Computed values

Ba2IrH5 in I4mm by N12-SX (remark: doubtful) -> conduction-band effective mass 0.82 m_0
ZrV2C2 in R-3m by DFT-r2SCAN -> density of states N(E) averaged over approximately EF ± 0.2 eV 0.377 states/eV per atom